Computed values

crystal  case  method  remark  polar displacement of the metal atoms along the armchair direction at s = 0.06 Å [angstrom]  polar displacement of the metal atoms along the armchair direction at s = 0.14 Å [angstrom]  polar displacement of the metal atoms along the armchair direction at s = 0.21 Å [angstrom]  polar displacement of the metal atoms along the armchair direction at s = 0.27 Å [angstrom]  polar displacement of the metal atoms along the armchair direction at s = 0.34 Å [angstrom]
monolayer SnSe in the SnS structure  at -4% biaxial strain, uniform polarization reversal at fixed lattice, s is the path length over all atoms  r2SCAN+rVV10  not checked against measurements  0.21  0.14  0.07  0.01  0.00